DFT results

a-InGaZnO$_4$ (low density, 5.24 g/cc), O atom (bonded to 2 In and 1 Zn; 4.00 Å from the defect) at interstitial H (charge +1; as a hydroxyl; nearest metals Ga at 2.4 Å, Ga at 2.6 Å, In at 2.8 Å, In at 3.1 Å and Zn at 3.3 Å) | r2SCAN (remark: such values missed their lab check; a learned potential made the glass; includes a lasting rearrangement of the glass) | quadrupole coupling C_Q of ¹⁷O 5.40 MHz | field-gradient asymmetry η 0.58
amorphous gallium-zinc oxide (1:5 Ga:Zn), O atom (of a hydroxyl; neighbours Zn at 2.06 Å (which has 5 O), Zn at 2.07 Å (4 O), Zn at 2.10 Å (3 O); H at 0.970 Å; 0.97 Å from the defect) at interstitial H (charge -1; as a hydroxyl; nearest metals Zn at 2.3 Å, Zn at 2.3 Å, Zn at 2.4 Å, Zn at 2.4 Å and Zn at 2.5 Å) | r2SCAN (remark: such values missed their lab check; a learned potential made the glass; it may ionize in a larger cell; metals trap two of the electrons, and in HSE06 such forms are almost never as stable as charge +1; includes a lasting rearrangement of the glass) | quadrupole coupling C_Q of ¹⁷O -5.29 MHz | field-gradient asymmetry η 0.64
amorphous phase of In-Ga-Zn-O with 1:2:1 cation stoichiometry, O atom (neighbours Ga at 1.88 Å (which has 4 O), In at 2.07 Å (4 O), Zn at 2.09 Å (4 O), Ga at 2.11 Å (5 O); 2.47 Å from the defect) at an O vacancy (charge +2; the missing O was bonded to 2 In, 1 Ga and 1 Zn; nearest metals Ga at 2.1 Å, In at 2.3 Å, Zn at 2.6 Å, In at 3.1 Å and Zn at 3.3 Å) | r2SCAN (remark: such values missed their lab check; a learned potential made the glass) | quadrupole coupling C_Q of ¹⁷O 3.38 MHz | field-gradient asymmetry η 0.46
amorphous indium-zinc oxide (1:1 In:Zn), O atom (bonded to 3 In and 1 Zn; 3.28 Å from the defect) at interstitial H (charge -1; as a hydroxyl; nearest metals Zn at 2.5 Å, Zn at 2.7 Å, In at 2.8 Å, In at 2.8 Å and In at 3.0 Å) | LAK on r2SCAN geometries (remark: such values missed their lab check; a learned potential made the glass; it may ionize in a larger cell; metals trap two of the electrons, and in HSE06 such forms are almost never as stable as charge +1; the sign means little, as η is near 1) | quadrupole coupling C_Q of ¹⁷O -2.27 MHz
amorphous In-Ga-Zn oxide (In:Ga:Zn = 2:1:3), O atom (bonded to 2 In and 2 Zn; 2.75 Å from the defect) at an O vacancy holding one H (charge +1; as H on metal; the missing O was bonded to 2 In, 1 Ga and 1 Zn; nearest metals Ga at 1.7 Å, In at 2.2 Å, In at 2.5 Å, Zn at 2.5 Å and Ga at 3.2 Å) | HSE06 on r2SCAN geometries (remark: such values missed their lab check; a learned potential made the glass) | quadrupole coupling C_Q of ¹⁷O 2.60 MHz
amorphous phase of In-Ga-Zn-O with 1:4:1 cation stoichiometry, O atom (bonded to 2 Ga and 1 Zn; to 1 In, 2 Ga and 1 Zn without the defect; 3.63 Å from the defect) at an O vacancy (charge +2; the missing O was bonded to 2 Ga and 1 Zn; nearest metals Ga at 1.6 Å, Ga at 2.4 Å, Zn at 2.7 Å, Ga at 3.0 Å and Ga at 3.5 Å) | r2SCAN (remark: such values missed their lab check; a learned potential made the glass; includes a lasting rearrangement of the glass) | quadrupole coupling C_Q of ¹⁷O 4.97 MHz | field-gradient asymmetry η 0.70
amorphous In-Ga-Zn oxide (In:Ga:Zn = 5:1:3), O atom (bonded to 2 In and 2 Zn; 3.36 Å from the defect) at an O vacancy with one H 3.7 Å away (charge +1; as H on metal; the missing O was bonded to 3 In and 1 Zn; the metals nearest to the vacant site are Zn at 1.6 Å, In at 2.1 Å, In at 2.6 Å, Zn at 3.0 Å and In at 3.0 Å) | LAK on r2SCAN geometries (remark: such values missed their lab check; a learned potential made the glass) | quadrupole coupling C_Q of ¹⁷O 1.27 MHz
amorphous In-Ga oxide (In:Ga = 1:5), O atom (bonded to 1 In and 2 Ga; 3.72 Å from the defect) at an O vacancy with one H 3.0 Å away (charge -1; as H on metal; the missing O was bonded to 3 Ga; the metals nearest to the vacant site are Ga at 1.4 Å, Ga at 1.7 Å, Ga at 2.2 Å, Ga at 3.5 Å and Ga at 3.5 Å) | r2SCAN (remark: such values missed their lab check; a learned potential made the glass; metals trap two of the electrons, and in HSE06 such forms are almost never as stable as charge +1; includes a lasting rearrangement of the glass) | quadrupole coupling C_Q of ¹⁷O 4.16 MHz | field-gradient asymmetry η 0.36
amorphous indium-gallium oxide (1:2 In:Ga), O atom (bonded to 3 Ga at 1.88 to 1.92 Å), quenched, defect-free, sample ID 5 | HSE06 on r2SCAN geometries (remark: such values missed their lab check; a learned potential made the glass) | quadrupole coupling C_Q of ¹⁷O 7.25 MHz
amorphous gallium-zinc oxide (1:1 Ga:Zn), O atom (bonded to 1 Ga and 2 Zn; to 2 Ga and 2 Zn without the defect; 3.22 Å from the defect) at an O vacancy holding two H (charge +2; as one H on metal and a hydroxyl; the missing O was bonded to 1 Ga and 2 Zn; nearest metals Ga at 1.7 Å, Zn at 2.1 Å, Zn at 2.1 Å, Zn at 2.9 Å and Zn at 3.8 Å) | HSE06 on r2SCAN geometries (remark: such values missed their lab check; a learned potential made the glass) | quadrupole coupling C_Q of ¹⁷O 4.16 MHz
amorphous gallium-zinc oxide (2:1 Ga:Zn), O atom (bonded to 2 Ga and 1 Zn; 3.21 Å from the defect) at an O vacancy (charge +2; the missing O was bonded to 2 Ga and 1 Zn; nearest metals Ga at 2.1 Å, Zn at 2.1 Å, Ga at 2.5 Å, Zn at 2.8 Å and Ga at 3.1 Å) | r2SCAN (remark: such values missed their lab check; a learned potential made the glass; includes a lasting rearrangement of the glass) | quadrupole coupling C_Q of ¹⁷O 5.18 MHz | field-gradient asymmetry η 0.76
amorphous Ga-Zn oxide (Ga:Zn = 5:1), O atom (bonded to 3 Ga at 1.82 to 1.93 Å) (the higher in coupling of 2 such), defect-free, quenched sample 3 | r2SCAN (remark: such values missed their lab check; a learned potential made the glass) | quadrupole coupling C_Q of ¹⁷O 5.69 MHz | field-gradient asymmetry η 0.05
amorphous indium-gallium oxide (1:1 In:Ga), O atom (bonded to 2 In and 1 Ga; to 2 In and 2 Ga without the defect; 2.74 Å from the defect) at an O vacancy (charge +2; the missing O was bonded to 3 In and 1 Ga; nearest metals In at 2.3 Å, Ga at 2.4 Å, In at 2.6 Å, In at 2.8 Å and In at 3.8 Å) | LAK on r2SCAN geometries (remark: such values missed their lab check; a learned potential made the glass) | quadrupole coupling C_Q of ¹⁷O 5.31 MHz
amorphous In-Ga-Zn oxide (In:Ga:Zn = 2:3:1), O atom (of a hydroxyl; neighbours Ga at 1.89 Å (which has 4 O), Ga at 2.11 Å (5 O); H at 0.971 Å; 0.97 Å from the defect) at interstitial H (charge +1; as a hydroxyl; nearest metals Ga at 2.4 Å, Ga at 2.5 Å, Ga at 3.2 Å, Ga at 3.2 Å and In at 3.5 Å) | r2SCAN (remark: such values missed their lab check; a learned potential made the glass; includes a lasting rearrangement of the glass) | quadrupole coupling C_Q of ¹⁷O -5.89 MHz | field-gradient asymmetry η 0.63
amorphous indium-gallium oxide (3:1 In:Ga), O atom (bonded to 3 In and 1 Ga; 2.88 Å from the defect) at an O vacancy (charge +2; the missing O was bonded to 4 In; nearest metals In at 2.5 Å, In at 2.6 Å, In at 2.7 Å, In at 2.8 Å and Ga at 2.9 Å) | r2SCAN (remark: such values missed their lab check; a learned potential made the glass; the sign means little, as η is near 1) | quadrupole coupling C_Q of ¹⁷O -3.07 MHz | field-gradient asymmetry η 0.95
amorphous phase of In-Ga-Zn-O with 1:3:6 cation stoichiometry, O atom (bonded to 2 Ga and 1 Zn at 1.84 to 2.04 Å), quenched, defect-free, sample ID 6 | r2SCAN (remark: such values missed their lab check; a learned potential made the glass) | quadrupole coupling C_Q of ¹⁷O 4.72 MHz | field-gradient asymmetry η 0.44
In$_2$O$_3$ in the amorphous phase, O atom (bonded to 4 In at 2.10 to 2.26 Å), quenched, defect-free, sample ID 5 | HSE06 on r2SCAN geometries (remark: such values missed their lab check; a learned potential made the glass) | quadrupole coupling C_Q of ¹⁷O -1.29 MHz
amorphous phase of In-Ga-Zn-O with 1:3:2 cation stoichiometry, O atom (bonded to 2 Ga and 1 Zn; 3.55 Å from the defect) at interstitial H (charge +1; as a hydroxyl; nearest metals Ga at 2.3 Å, Zn at 2.4 Å, Zn at 2.5 Å, Zn at 2.7 Å and Ga at 2.9 Å) | LAK on r2SCAN geometries (remark: such values missed their lab check; a learned potential made the glass; includes a lasting rearrangement of the glass) | quadrupole coupling C_Q of ¹⁷O 5.35 MHz
amorphous Ga2O3, O atom (bonded to 3 Ga; 3.06 Å from the defect) at an O vacancy (charge 0; the missing O was bonded to 3 Ga; nearest metals Ga at 1.5 Å, Ga at 1.6 Å, Ga at 2.1 Å, Ga at 3.2 Å and Ga at 3.4 Å) | r2SCAN (remark: such values missed their lab check; a learned potential made the glass) | quadrupole coupling C_Q of ¹⁷O 5.91 MHz | field-gradient asymmetry η 0.36
amorphous phase of In-Ga-Zn-O with 3:2:1 cation stoichiometry, O atom (bonded to 4 In; 3.53 Å from the defect) at an O vacancy (charge 0; the missing O was bonded to 2 In and 1 Ga; nearest metals In at 1.7 Å, In at 1.9 Å, Ga at 2.6 Å, Ga at 3.1 Å and Ga at 3.4 Å) | LAK on r2SCAN geometries (remark: such values missed their lab check; a learned potential made the glass) | quadrupole coupling C_Q of ¹⁷O 1.71 MHz
amorphous In-Ga-Zn oxide (In:Ga:Zn = 10:1:1), O atom (bonded to 2 In and 1 Ga; 2.85 Å from the defect) at interstitial H (charge -1; as H on metal; nearest metals In at 1.8 Å, Ga at 2.3 Å, In at 2.9 Å, In at 2.9 Å and In at 3.7 Å) | LAK on r2SCAN geometries (remark: such values missed their lab check; a learned potential made the glass; usually not the lowest form at this charge) | quadrupole coupling C_Q of ¹⁷O -4.00 MHz
amorphous phase of In-Ga-Zn-O with 4:1:1 cation stoichiometry, O atom (bonded to 3 In and 1 Ga at 1.86 to 2.43 Å), quenched, defect-free, sample ID 6 | r2SCAN (remark: such values missed their lab check; a learned potential made the glass; the sign means little, as η is near 1) | quadrupole coupling C_Q of ¹⁷O -2.65 MHz | field-gradient asymmetry η 0.96
amorphous indium-zinc oxide (1:2 In:Zn), O atom (bonded to 1 In and 3 Zn at 1.95 to 2.26 Å), quenched, defect-free, sample ID 7 | r2SCAN (remark: such values missed their lab check; a learned potential made the glass; the sign means little, as η is near 1) | quadrupole coupling C_Q of ¹⁷O -2.71 MHz | field-gradient asymmetry η 0.99
amorphous phase of In-Ga-Zn-O with 3:1:1 cation stoichiometry, O atom (bonded to 3 In and 1 Ga at 1.90 to 2.26 Å), quenched, defect-free, sample ID 6 | r2SCAN (remark: such values missed their lab check; a learned potential made the glass) | quadrupole coupling C_Q of ¹⁷O -1.53 MHz | field-gradient asymmetry η 0.79